Simulation summary

Q: What does MS-B86bl give for ZrFe5B2 (space group Immm) (remark: doubtful: it includes the strain energy of another functional's geometry)?
A: The ΔEf is -0.3 eV atom⁻¹.

Q: What does PBEsol+DMFT give for orthorhombic Sc2HfNiCu2Al3 (space group Amm2)?
A: The maximum PM-phase persistent d-shell moment is 0.029 μB, the largest equal-time local magnetic moment of any d shell is 0.968 μB and the quasiparticle mass renormalisation is 1.019.